Computed values

lithium niobite (LiNbO2), substitutional Sn impurity at the Nb site, 1 out of 8 / r2SCAN / lattice constant a 2.921 Å / lattice constant c 10.49 Å / mean distance from the doped site to its 6 nearest neighbours 2.242 Å / change in volume per atom 1.769 %
monoclinic In6Ga2As7Sb in No. 8 / r2SCAN / lattice constant a 7.421 Å / lattice constant b 4.284 Å / lattice constant c 28.18 Å
tetragonal RuCoAl2 in No. 99, substitutional Fe impurity at the Co site (site 3 of 3), 1 out of 12 / r2SCAN / lattice constant a 2.912 Å / lattice constant c 17.47 Å / mean distance from the doped site to its 8 nearest neighbours 2.482 Å / change in volume per atom 0.009 %
orthorhombic Ta3WMo8 in No. 71 / r2SCAN / lattice constant a 4.506 Å / lattice constant b 9.011 Å / lattice constant c 9.591 Å / density 12.74 g/cm³ / mean distance to the nearest neighbour 2.734 Å / shortest distance between two atoms 2.708 Å
Co4SnSb12 in Im-3 / r2SCAN / lattice constant a 9.136 Å
rhombohedral Na3InCl6 in No. 148, substitutional Se impurity at the Cl site, 1 out of 18 / HSE06 / lattice constant a 7.077 Å / lattice constant c 18.02 Å / mean distance from the doped site to its 4 nearest neighbours 2.966 Å / change in volume per atom 1.470 %
rhombohedral Ti2TaNbC4 in No. 166 / r2SCAN / lattice constant a 3.119 Å / lattice constant c 30.49 Å
Mg4CdZn3O8 in P3m1, Fe substituting for Zn (site 2 of 3), 1 in 12 / r2SCAN / lattice constant a 3.288 Å / lattice constant c 21.11 Å
hexagonal ScAgGa in No. 187, substitutional Pd impurity at the Ag site, Pd doping level: 25% / r2SCAN / lattice constant a 4.443 Å / lattice constant c 3.181 Å / mean distance from the doped site to its 3 nearest neighbours 2.534 Å / change in volume per atom -1.671 %
BaPd3Ge in Imma / r2SCAN / lattice constant a 5.770 Å / lattice constant b 9.382 Å / lattice constant c 8.050 Å
stannite Cu2ZnSiTe4 in I-42m, Sn substituting for Cu, 1 in 8 / r2SCAN / lattice constant a 6.067 Å / lattice constant c 12.12 Å / mean distance from the doped site to its 4 nearest neighbours 2.992 Å / change in volume per atom 4.873 %
NbFeIrNi in Pmmm, Li substituting for Ni, 1 in 8 / r2SCAN / lattice constant a 3.759 Å / lattice constant b 3.787 Å / lattice constant c 3.775 Å / mean distance from the doped site to its 12 nearest neighbours 2.686 Å / change in volume per atom 0.300 %